Relaxed structures from a DFT study of As on Ga's site at the P core of the Lomer edge dislocation in GaP (F-43m)

They can include metastable forms and reference structures, such as a clean host or a free molecule. Learned potentials proposed many of the starting structures, and made any amorphous part.

The defect in the dipole's cell (AsGa279P280, charge -1, net moment 1 μB), relaxed in r2SCAN:
560
Lattice="19.1433 -19.3605 -1.9294 19.1434 19.3605 1.9258 0 0 15.4207" pbc="T T T"
Ga 19.165 -17.296 -0.013
P 21.187 -15.905 -0.004
P 17.378 -15.843 0
Ga 19.665 -11.751 0.002
Ga 23.507 -11.783 0.011
Ga 15.906 -11.666 -0.001
Ga 12.154 -11.524 -0.01
P 21.601 -10.372 0.002
P 25.501 -10.45 0.004
P 10.214 -10.266 -0.006
P 14.074 -10.259 -0.002
P 17.818 -10.328 0
Ga 8.288 -6.416 0
Ga 12.112 -6.412 -0.002
Ga 15.866 -6.307 -0.001
Ga 19.59 -6.215 -0.002
Ga 23.451 -6.203 -0.002
Ga 31.283 -6.173 0.014
Ga 27.375 -6.14 0.001
P 10.199 -5.159 -0.001
P 6.451 -5.022 -0.002
P 13.949 -5.022 -0.001
P 17.653 -4.836 -0.002
P 21.467 -4.823 -0.002
P 25.355 -4.772 -0.001
P 33.296 -4.828 0.029
P 29.335 -4.687 0.003
Ga 8.988 -1.187 -0.001
Ga 11.41 -1.188 -0.001
Ga 5.309 -0.785 -0.005
Ga 15.088 -0.789 -0.001
Ga 1.444 -0.7 -0.012
Ga 18.948 -0.712 -0.002
Ga 22.838 -0.667 -0.002
Ga 35.857 -0.654 -0.017
Ga 26.781 -0.583 -0.001
Ga 31.919 -0.596 -0.003
P 18.782 -18.636 1.926
Ga 17.598 -14.49 1.926
Ga 21.397 -14.546 1.925
P 23.408 -13.193 1.925
P 19.553 -13.119 1.926
P 15.839 -12.99 1.926
Ga 10.21 -8.976 1.926
Ga 14.062 -8.966 1.926
Ga 17.82 -8.989 1.926
Ga 21.601 -8.983 1.926
Ga 25.489 -9.019 1.926
P 8.274 -7.71 1.926
P 12.135 -7.702 1.926
P 15.94 -7.621 1.927
P 19.687 -7.583 1.926
P 23.534 -7.605 1.926
P 27.416 -7.573 1.927
Ga 10.2 -3.879 1.927
Ga 6.568 -3.713 1.926
Ga 13.832 -3.713 1.927
Ga 17.463 -3.479 1.926
Ga 21.288 -3.448 1.925
Ga 25.23 -3.372 1.926
Ga 33.457 -3.382 1.924
Ga 29.346 -3.246 1.929
P 8.444 -2.427 1.926
P 11.956 -2.427 1.926
P 4.909 -2.125 1.925
P 15.492 -2.127 1.926
P 19.284 -2.062 1.926
P 23.148 -2.032 1.926
P 35.547 -2.036 1.911
P 27.157 -1.931 1.926
P 31.537 -1.935 1.928
Ga 7.85 1.83 1.926
Ga 12.553 1.83 1.926
Ga 3.878 2.018 1.924
Ga 16.531 2.012 1.926
Ga 20.394 2.06 1.926
Ga 24.171 2.122 1.925
Ga 34.553 2.125 1.926
Ga 27.706 2.563 1.924
Ga 31.009 2.561 1.924
P 10.206 2.979 1.927
P 5.986 3.333 1.927
P 14.426 3.325 1.926
P 18.377 3.438 1.926
P 22.192 3.5 1.926
P 25.763 3.767 1.925
P 32.952 3.763 1.923
P 29.357 4.111 1.924
Ga 8.269 7.41 1.931
Ga 12.145 7.405 1.928
Ga 16.067 7.547 1.927
Ga 19.901 7.592 1.925
Ga 23.651 7.69 1.924
Ga 27.415 7.848 1.922
P 10.205 8.867 1.931
P 14.066 8.888 1.928
P 17.962 8.971 1.926
P 21.737 9.027 1.924
P 25.483 9.099 1.923
Ga 16.086 13.138 1.929
Ga 19.949 13.148 1.922
Ga 23.67 13.063 1.92
P 18.062 14.535 1.926
P 21.88 14.536 1.916
Ga 19.664 -11.751 3.85
Ga 23.506 -11.784 3.84
P 25.5 -10.451 3.846
P 21.601 -10.372 3.85
P 23.606 11.742 3.849
P 20.26 17.306 3.848
Ga 19.164 -17.296 3.865
P 21.186 -15.905 3.854
P 17.378 -15.844 3.852
Ga 15.906 -11.666 3.853
Ga 12.154 -11.524 3.863
P 10.214 -10.265 3.859
P 14.073 -10.259 3.854
P 17.818 -10.329 3.853
Ga 8.291 -6.416 3.854
Ga 12.114 -6.413 3.854
Ga 15.867 -6.306 3.854
Ga 19.592 -6.215 3.853
Ga 23.455 -6.202 3.853
Ga 27.382 -6.14 3.853
Ga 31.31 -6.149 3.852
P 10.201 -5.159 3.854
P 6.455 -5.023 3.854
P 13.949 -5.021 3.854
P 17.654 -4.836 3.854
P 21.47 -4.823 3.853
P 25.361 -4.772 3.853
P 33.335 -4.783 3.852
P 29.347 -4.687 3.852
Ga 8.989 -1.188 3.854
Ga 11.411 -1.188 3.854
Ga 5.312 -0.788 3.855
Ga 15.088 -0.789 3.854
Ga 1.457 -0.707 3.855
Ga 18.948 -0.712 3.853
Ga 22.838 -0.668 3.853
Ga 35.867 -0.668 3.851
Ga 26.784 -0.581 3.853
Ga 31.925 -0.583 3.852
P 7.417 0.515 3.854
P 12.986 0.514 3.854
P 3.511 0.672 3.855
P 16.895 0.666 3.853
P 20.774 0.713 3.854
P 24.657 0.792 3.853
P 34.052 0.793 3.852
P 28.236 1.288 3.853
P 30.474 1.286 3.852
Ga 10.205 4.444 3.854
Ga 6.147 4.715 3.855
Ga 14.265 4.708 3.854
Ga 18.166 4.805 3.854
Ga 21.973 4.858 3.853
Ga 25.662 5.089 3.853
Ga 33.05 5.087 3.852
Ga 29.355 5.356 3.853
P 8.245 5.961 3.854
P 12.167 5.959 3.854
P 16.154 6.151 3.854
P 20.014 6.226 3.853
P 23.724 6.367 3.853
P 27.422 6.568 3.853
P 31.288 6.564 3.852
Ga 10.198 10.307 3.86
Ga 14.069 10.318 3.856
Ga 17.956 10.36 3.854
Ga 21.73 10.369 3.851
Ga 25.486 10.394 3.851
P 16.02 11.737 3.857
P 12.129 11.762 3.866
P 19.86 11.775 3.851
Ga 18.263 15.912 3.854
Ga 22.078 15.887 3.85
Ga 21.443 -14.496 5.749
P 18.79 -18.607 5.821
Ga 17.604 -14.479 5.774
P 23.44 -13.166 5.764
P 19.564 -13.113 5.773
P 15.84 -12.988 5.781
Ga 10.207 -8.968 5.784
Ga 14.065 -8.966 5.783
Ga 17.823 -8.991 5.781
Ga 21.602 -8.987 5.779
Ga 25.485 -9.026 5.777
P 8.271 -7.706 5.783
P 12.138 -7.703 5.782
P 15.944 -7.622 5.781
P 19.689 -7.584 5.78
P 23.534 -7.607 5.779
P 27.413 -7.577 5.777
Ga 10.2 -3.879 5.782
Ga 6.568 -3.713 5.782
Ga 13.832 -3.713 5.782
Ga 17.463 -3.479 5.781
Ga 21.288 -3.448 5.781
Ga 25.23 -3.372 5.78
Ga 33.457 -3.382 5.78
Ga 29.346 -3.247 5.776
P 8.444 -2.427 5.782
P 11.956 -2.427 5.782
P 4.909 -2.125 5.785
P 15.492 -2.127 5.781
P 19.284 -2.063 5.781
P 23.148 -2.032 5.781
P 35.547 -2.036 5.791
P 27.157 -1.931 5.78
P 31.537 -1.935 5.777
Ga 7.85 1.83 5.783
Ga 12.553 1.83 5.782
Ga 3.877 2.018 5.786
Ga 16.532 2.012 5.781
Ga 20.394 2.06 5.781
Ga 24.172 2.122 5.781
Ga 34.552 2.124 5.778
Ga 27.706 2.564 5.783
Ga 31.009 2.561 5.78
P 10.206 2.979 5.782
P 5.986 3.332 5.782
P 14.426 3.325 5.782
P 18.377 3.438 5.781
P 22.192 3.5 5.78
P 25.763 3.768 5.781
P 32.952 3.763 5.781
P 29.357 4.111 5.781
Ga 8.267 7.407 5.779
Ga 12.146 7.403 5.781
Ga 16.068 7.546 5.781
Ga 19.902 7.591 5.781
Ga 23.651 7.692 5.781
Ga 27.414 7.849 5.783
P 10.203 8.861 5.78
P 14.067 8.886 5.782
P 17.964 8.97 5.781
P 21.737 9.029 5.781
P 25.482 9.101 5.782
Ga 16.099 13.148 5.781
Ga 19.958 13.143 5.781
Ga 23.678 13.056 5.78
P 18.079 14.534 5.781
P 21.891 14.527 5.781
Ga 19.306 -17.171 7.705
P 17.423 -15.829 7.695
P 21.282 -15.824 7.673
Ga 19.669 -11.756 7.706
Ga 23.508 -11.786 7.703
Ga 15.913 -11.667 7.71
Ga 12.154 -11.519 7.711
P 25.502 -10.452 7.705
P 21.603 -10.374 7.706
P 10.214 -10.262 7.711
P 14.078 -10.26 7.71
P 17.824 -10.33 7.708
Ga 8.287 -6.413 7.711
Ga 12.113 -6.412 7.71
Ga 15.868 -6.307 7.709
Ga 19.591 -6.217 7.708
Ga 23.452 -6.205 7.707
Ga 31.283 -6.174 7.69
Ga 27.374 -6.143 7.704
P 10.199 -5.159 7.71
P 6.45 -5.02 7.711
P 13.95 -5.022 7.709
P 17.654 -4.837 7.709
P 21.468 -4.824 7.708
P 25.355 -4.774 7.707
P 33.295 -4.829 7.674
P 29.334 -4.688 7.702
Ga 8.988 -1.187 7.71
Ga 11.41 -1.188 7.71
Ga 5.309 -0.785 7.714
Ga 15.088 -0.789 7.709
Ga 1.443 -0.7 7.722
Ga 18.948 -0.712 7.709
Ga 22.838 -0.667 7.708
Ga 35.856 -0.654 7.719
Ga 26.781 -0.583 7.706
Ga 31.919 -0.597 7.707
P 7.418 0.517 7.713
P 12.986 0.513 7.709
P 3.51 0.677 7.718
P 16.895 0.666 7.708
P 20.774 0.713 7.709
P 24.657 0.793 7.708
P 34.05 0.802 7.709
P 28.24 1.283 7.709
P 30.477 1.28 7.706
Ga 10.212 4.446 7.707
Ga 6.162 4.721 7.705
Ga 14.268 4.708 7.709
Ga 18.168 4.805 7.709
Ga 21.976 4.857 7.709
Ga 25.667 5.087 7.71
Ga 33.068 5.058 7.728
Ga 29.362 5.352 7.713
P 8.255 5.966 7.707
P 12.171 5.96 7.709
P 16.157 6.151 7.709
P 20.016 6.225 7.709
P 23.728 6.366 7.709
P 31.304 6.546 7.718
P 27.428 6.565 7.711
Ga 10.197 10.306 7.702
Ga 14.069 10.318 7.707
Ga 17.956 10.36 7.708
Ga 21.73 10.37 7.71
Ga 25.485 10.396 7.71
P 16.019 11.737 7.705
P 23.605 11.743 7.712
P 12.128 11.761 7.697
P 19.86 11.775 7.711
Ga 18.263 15.912 7.709
Ga 22.078 15.887 7.712
P 20.26 17.307 7.714
P 18.958 -18.357 9.638
Ga 17.613 -14.49 9.637
Ga 21.44 -14.505 9.636
P 23.44 -13.169 9.636
P 19.567 -13.115 9.636
P 15.849 -12.992 9.637
Ga 10.207 -8.968 9.637
Ga 14.065 -8.966 9.637
Ga 17.824 -8.992 9.636
Ga 21.602 -8.989 9.636
Ga 25.485 -9.027 9.634
P 8.271 -7.706 9.638
P 12.138 -7.702 9.637
P 15.944 -7.622 9.637
P 19.689 -7.585 9.636
P 23.533 -7.608 9.635
P 27.411 -7.577 9.633
Ga 10.194 -3.878 9.637
Ga 6.556 -3.708 9.638
Ga 13.831 -3.714 9.636
Ga 17.462 -3.479 9.636
Ga 33.339 -3.466 9.602
Ga 21.285 -3.449 9.636
Ga 25.221 -3.375 9.636
Ga 29.315 -3.257 9.635
P 8.437 -2.424 9.638
P 11.955 -2.43 9.636
P 35.38 -2.152 9.585
P 4.894 -2.121 9.643
P 15.491 -2.127 9.636
P 19.282 -2.063 9.636
P 23.144 -2.033 9.636
P 31.486 -1.955 9.622
P 27.144 -1.934 9.634
Ga 7.872 1.836 9.637
Ga 12.557 1.831 9.637
Ga 3.914 2.034 9.638
Ga 16.534 2.012 9.636
Ga 20.398 2.06 9.636
Ga 24.178 2.122 9.636
Ga 34.638 2.087 9.639
Ga 31.029 2.545 9.638
Ga 27.72 2.56 9.639
P 10.217 2.982 9.636
P 6.015 3.342 9.635
P 14.429 3.326 9.637
P 18.38 3.438 9.637
P 22.197 3.5 9.637
P 25.774 3.764 9.637
P 29.379 4.1 9.638
Ga 8.272 7.41 9.634
Ga 12.147 7.405 9.636
Ga 16.068 7.547 9.636
Ga 19.901 7.591 9.636
Ga 23.651 7.691 9.637
Ga 27.416 7.849 9.637
P 10.207 8.867 9.633
P 14.067 8.888 9.635
P 17.962 8.971 9.636
P 21.738 9.027 9.637
P 25.483 9.099 9.637
Ga 16.086 13.138 9.633
Ga 19.949 13.148 9.64
Ga 23.669 13.064 9.641
P 18.062 14.535 9.637
P 21.88 14.537 9.646
P 32.997 3.712 9.66
Ga 19.307 -17.17 11.568
P 17.423 -15.829 11.578
P 21.282 -15.822 11.599
Ga 19.669 -11.756 11.566
Ga 23.508 -11.786 11.568
Ga 15.913 -11.667 11.563
Ga 12.154 -11.519 11.562
P 25.502 -10.451 11.565
P 21.603 -10.374 11.565
P 10.214 -10.262 11.564
P 14.078 -10.26 11.564
P 17.824 -10.33 11.565
Ga 8.285 -6.412 11.565
Ga 12.112 -6.411 11.564
Ga 15.867 -6.307 11.564
Ga 19.59 -6.217 11.564
Ga 23.45 -6.206 11.563
Ga 31.28 -6.176 11.563
Ga 27.37 -6.147 11.563
P 10.198 -5.158 11.565
P 6.448 -5.02 11.565
P 13.949 -5.022 11.564
P 17.653 -4.837 11.564
P 21.467 -4.824 11.563
P 25.353 -4.775 11.563
P 33.285 -4.821 11.562
P 29.328 -4.697 11.562
Ga 8.996 -1.188 11.565
Ga 11.416 -1.191 11.565
As 35.872 -0.897 11.559
Ga 5.331 -0.774 11.566
Ga 15.088 -0.789 11.564
Ga 18.949 -0.712 11.564
Ga 22.839 -0.669 11.564
Ga 1.436 -0.601 11.566
Ga 26.782 -0.585 11.563
Ga 31.913 -0.645 11.562
P 7.438 0.523 11.565
P 12.987 0.513 11.565
P 3.55 0.693 11.566
P 16.896 0.665 11.564
P 20.775 0.713 11.564
P 34.125 0.675 11.562
P 24.66 0.791 11.563
P 28.25 1.274 11.563
P 30.494 1.262 11.562
Ga 10.214 4.447 11.565
Ga 6.168 4.723 11.565
Ga 14.268 4.709 11.564
Ga 18.168 4.805 11.564
Ga 21.976 4.857 11.564
Ga 25.668 5.087 11.563
Ga 33.066 5.074 11.562
Ga 29.365 5.352 11.563
P 8.26 5.97 11.565
P 12.172 5.962 11.564
P 16.157 6.152 11.564
P 20.016 6.225 11.564
P 23.729 6.365 11.563
P 27.431 6.563 11.563
P 31.301 6.554 11.563
Ga 10.196 10.307 11.562
Ga 14.064 10.318 11.563
Ga 17.952 10.361 11.564
Ga 21.728 10.369 11.564
Ga 25.485 10.395 11.564
P 16.013 11.737 11.563
P 23.604 11.741 11.565
P 12.125 11.764 11.558
P 19.857 11.773 11.565
Ga 18.221 15.912 11.567
Ga 22.042 15.909 11.575
P 20.214 17.333 11.591
P 18.791 -18.606 13.452
Ga 17.604 -14.479 13.499
Ga 21.444 -14.495 13.523
P 23.441 -13.164 13.507
P 19.564 -13.113 13.5
P 15.84 -12.988 13.492
Ga 10.206 -8.968 13.491
Ga 14.065 -8.966 13.491
Ga 17.822 -8.991 13.492
Ga 21.602 -8.987 13.493
Ga 25.485 -9.026 13.494
P 8.271 -7.706 13.492
P 12.137 -7.702 13.491
P 15.943 -7.622 13.492
P 19.688 -7.584 13.492
P 23.533 -7.607 13.492
P 27.411 -7.577 13.494
Ga 10.194 -3.878 13.492
Ga 6.556 -3.708 13.492
Ga 13.831 -3.714 13.493
Ga 17.461 -3.479 13.491
Ga 33.341 -3.464 13.522
Ga 21.284 -3.449 13.491
Ga 25.221 -3.374 13.491
Ga 29.316 -3.256 13.49
P 8.437 -2.425 13.491
P 11.954 -2.43 13.493
P 35.382 -2.151 13.537
P 4.894 -2.122 13.488
P 15.491 -2.127 13.492
P 19.282 -2.063 13.491
P 23.144 -2.033 13.491
P 31.487 -1.954 13.503
P 27.144 -1.933 13.491
Ga 7.872 1.836 13.493
Ga 12.557 1.831 13.492
Ga 3.914 2.034 13.493
Ga 16.534 2.012 13.491
Ga 20.398 2.06 13.491
Ga 24.178 2.121 13.491
Ga 34.638 2.086 13.485
Ga 31.029 2.545 13.486
Ga 27.72 2.559 13.488
P 10.217 2.983 13.494
P 6.015 3.343 13.495
P 14.429 3.326 13.492
P 18.38 3.438 13.492
P 22.197 3.5 13.491
P 32.997 3.712 13.464
P 25.775 3.764 13.489
P 29.379 4.1 13.487
Ga 8.271 7.411 13.494
Ga 12.146 7.405 13.493
Ga 16.066 7.548 13.492
Ga 19.901 7.591 13.491
Ga 23.651 7.69 13.491
Ga 27.416 7.849 13.489
P 10.206 8.869 13.493
P 14.065 8.89 13.492
P 17.961 8.971 13.492
P 21.737 9.026 13.491
P 25.483 9.099 13.49
Ga 16.076 13.14 13.492
Ga 19.945 13.147 13.491
Ga 23.67 13.062 13.491
P 18.055 14.532 13.492
P 21.877 14.53 13.491
P 7.419 0.517 15.417
P 12.986 0.513 15.42
P 3.51 0.677 15.413
P 16.895 0.666 15.419
P 20.774 0.713 15.419
P 24.657 0.793 15.419
P 34.05 0.802 15.415
P 28.24 1.283 15.418
P 30.478 1.28 15.418
Ga 10.212 4.447 15.422
Ga 6.162 4.722 15.425
Ga 14.267 4.709 15.42
Ga 18.167 4.805 15.419
Ga 21.976 4.857 15.419
Ga 25.667 5.087 15.416
Ga 33.069 5.058 15.397
Ga 29.362 5.351 15.413
P 8.256 5.968 15.423
P 12.171 5.962 15.421
P 16.156 6.152 15.42
P 20.016 6.225 15.419
P 23.728 6.365 15.417
P 31.304 6.546 15.407
P 27.429 6.563 15.415
Ga 10.196 10.307 15.423
Ga 14.064 10.318 15.422
Ga 17.951 10.361 15.419
Ga 21.728 10.369 15.418
Ga 25.485 10.395 15.417
P 16.013 11.737 15.42
P 23.604 11.741 15.417
P 12.125 11.764 15.426
P 19.857 11.773 15.418
Ga 18.222 15.912 15.416
Ga 22.043 15.909 15.408
P 20.215 17.333 15.393
